- SrIr$_2$Zn (R-3m): optPBE-vdW density of states within about 0.4 eV of the Fermi energy 0.707 states/eV per atom